Computed values

Task: estimate the r²SCAN+D3(BJ) result for C2H4Sb4 in P21/c.
Answer: volume 17.9 Å³/atom